First-principles data

formula, symmetry, system, method, remark, Fermi-contact hyperfine coupling a for silicon-29 [MHz], silicon-29 dipolar hyperfine coupling constant (A∥ − A_iso)/2 [MHz]
diamond cubic Si, "Fd-3m, cubic", "F–Zn defect pair (F(i)–Zn(Si)), charge 0, spin 1/2, about Cs symmetry, nucleus: Si with 1 Zn at 2.32 Å and 3 Si at 2.32 to 2.35 Å, 4.12 Å from the atom with the most spin, mean of 2 alike", r²SCAN on HSE06 geometries, the isotropic part lacks core polarization, -11.4, -5.77